Computed values

Formula; Space group; System; Method; Remark; Result
omega-phase titanium; -; substitutional tin impurity (SnTi) (14-fold site), 1 in 36; HSE06; doubtful: the average over energy may be far from the value at the Fermi level itself, and can even change the other way; density of states within about 0.4 eV of the Fermi level 0.625 states/eV per atom
O2 S1 W1; P4/mmm, tetragonal; -; SOGGA; doubtful: the cell and its end members may not have kept one structure; energy of mixing from WO3 and WS3 in the Pm-3m structure 18.64 meV/atom